Calculated properties

crystal; symmetry; case; functional; remark; result
Ir(111) with a quarter monolayer of O adsorbed at fcc hollows in a (2×2) pattern; -; intact adsorbed AlMe2Cl, coverage 0.98 × 10¹⁴ cm⁻²; r²SCAN on r²SCAN+rVV10 geometries; at best metastable, as a reacted form is lower; surface work function in the presence of the adsorbate 5.65 eV
gaseous Nb(O)Me2; -; name: dimethyloxoniobium; ωB97X-D3(BJ); -; "Nb-O internuclear distance 1.684 Å; centre-to-ligand Nb–C distance 2.153 Å; θ_C-Nb-C 116 degrees; ∠C–Nb–O 110 degrees"
one Au atom on free-standing pristine monolayer 1T-SnS2; -; -; r²SCAN+rVV10; this method missed its lab check; "binding strength at the deepest site, measured from the isolated atom (positive if bound) 1.89 eV; ETS (through-sheet penetration, free atom = 0) 0.48 eV; most favorable site energy measured from bulk gold 1.93 eV; E_f of the penetration transition state (μ_Au = bulk Au) 4.29 eV"
amorphous HfO2 on amorphous In3GaZn2O8; -; "Zn atom (bonded to 3 O at 1.85 to 1.93 Å; 2.9 Å from the defect's centre; 1.5 Å into the amorphous In3GaZn2O8 from the interface) at an O vacancy with added H (charge +3; 0.3 Å into the amorphous HfO2 from the interface) in a stack"; PBEsol ΔSCF on HSE06 geometries; "atoms' shifts narrowly missed their lab check; one small model of the interface; includes a wider rearrangement of the stack; atoms move off their sites; the passivant doesn't stay bonded at the defect"; "XPS binding-energy shift of Zn 2p from the same atom's defect-free value 1.44 eV; initial-state contribution to the Zn 2p core-level shift relative to the same atom without the defect 1.61 eV; contribution of final-state screening to the zinc 2p XPS shift compared with the same atom without the defect -0.17 eV"
α-cristobalite SiO2(101) with 4.9 single silanols per nm²; -; "reaction O-Hf(C5H5)(NMe2)2* + NH2 → O-Hf(C5H5)(NMe2)(NMeCH2)* + NH3 (hydrogen abstraction by a radical; following O-H* + HfCp(NMe2)3 → O-Hf(C5H5)(NMe2)2* + HNMe2; the grafted Hf is bonded to one O of the surface), 1.63 nm² cell"; rev-vdW-DF2//r²SCAN+rVV10; "not checked against measurements; depends on whether the radical takes a hydrogen bond"; "barrier height referenced to the adsorbed state -0.08 eV; apparent barrier referenced to separated reactants -0.29 eV; reverse activation energy from the adsorbed products 0.84 eV; max(Ej − Ei) over all states i and later states j of the reaction path, including the desorbed state 0.22 eV"
monoclinic hafnium oxide; -; point defect Se_O, on O bonded to 3 Hf at 2.08 Å on average, magnetization 0 μB per cell at charge 0 and 1 μB per cell at charge -1; r2SCAN; one charge would lose its carrier to a band; "generalized coordinate change ΔQ, charge states 0/-1 1.99 amu^½ Å; maximum ionic displacement between the 0 and -1 charge states 0.15 Å"
monoclinic (P21/c) Hf0.5Zr0.5O2 with Al on 3.12% of the cation sites and Ta on 3.12% of the cation sites; -; stress-free, one quasi-random Hf15Zr15AlTaO64 cell; r²SCAN+rVV10; not checked against measurements; "VRH bulk modulus 185 GPa; GH 96 GPa"
Si (silicon); -; point defect Zn_i, charge state +1, 1 unpaired electron, free-carrier scattering neglected; r²SCAN + T-matrix and Boltzmann transport; "this method missed its lab check on dopants that give free carriers; leaves out scattering by the defect's spin or reorientation"; "n_defect for a 10% reduction in κL at 300 K 3.7e+18 per cm³; n_defect for a 50% reduction in κL at 300 K 8.3e+19 per cm³"
an isolated pair of neutral V and Tc atoms; -; lowest electronic state found, spin-unrestricted; scalar-relativistic r²SCAN; -; "⟨S²⟩(R = 1.2 Å) 0.12; ⟨S²⟩(R = 1.3 Å) 0.22; ⟨S²⟩(R = 1.4 Å) 0.22; ⟨S²⟩(R = 1.5 Å) 0.16; ⟨S²⟩(R = 1.6 Å) 0.13"
exit-channel complex of the protolysis Rh(CH2CHCH2)(CO)2(g) + HCl(g) → RhCl(CO)2(g) + CH3CHCH2(g); -; total electron spin 0; ωB97X-D3(BJ); -; "d(Rh–C) for the bond broken by the reaction 2.28 Å; Rh-C Mayer bond order (bond broken by the reaction) 0.84; d(H–Cl) for the bond broken by the reaction 4.57 Å; H-Cl Mayer bond order (bond broken by the reaction) 0.00; Rh–Cl distance (bond formed in the reaction) 2.32 Å; Mayer bond order for the rhodium–chlorine bond established in the course of the reaction 0.74"
Mo(110) (clean surface); -; ordered monolayer of the thiol C6H5F9S (R-SH → RS* + ½ H2, R = 1H,1H,2H,2H-perfluorohexyl), coverage 3.58 molecules nm⁻², 1 per surface cell; rev-vdW-DF2; -; "gauche defect count of the molecular tails 0 per cell; ⟨N_bonds⟩ (molecule–surface) 3 per molecule; avg. bond length, adsorbate S to substrate Mo 2.43 Å"
one Hf atom on free-standing monolayer 1H-WS2 with O in place of one S of the upper face; -; where it lands from above, in a periodic sheet of 81 atoms; HSE06+rVV10 on r²SCAN+rVV10 geometries; -; "highest occupied level relative to vacuum on the atom side -4.38 eV; absolute LUMO level on the vacuum scale, atom side -3.64 eV"
SiClOC(CH3)(CHC(CH3)(O))(a) fragmentation to acac(a) + SiCl(a) on (110)-oriented CsCl-type RuSi with Ru and Si in the terminating layer; -; acac: acetylacetonate; optB88-vdW//rev-vdW-DF2; "the same calculation in rev-vdW-DF2 missed its lab check; no saddle was found on the path"; activation energy along the proposed path, from the adsorbed reactant 0.68 eV
Ni4SiY; Cmmm, No. 65; a < b setting; r²SCAN + spin-orbit coupling + Boltzmann transport; the same calculation in r2SCAN missed its lab check; "a-axis phonon-limited resistivity at 295 K 19.4 μΩ-cm; ρph along the b axis at 295 K 11.9 μΩ-cm; ρph along the c axis at 295 K 15.1 μΩ-cm; directionally averaged electron-phonon resistivity at 295 K 14.9 μΩ-cm"
gas-phase dissociative ionization e⁻ + TiF2(NMe2) → TiF(NMe2)⁺ + F + 2 e⁻; -; -; B2GP-PLYP-D3(BJ)//ωB97X-D3(BJ); not checked against measurements; thermodynamic threshold (T = 0 K) 13.04 eV
MoSi2 (molybdenum disilicide); I4/mmm, No. 139; point defect Na_Mo; r2SCAN; "not checked against measurements; may not be converged with the cell's size"; solution energy of Na relative to bulk Na and bulk Mo 4.95 eV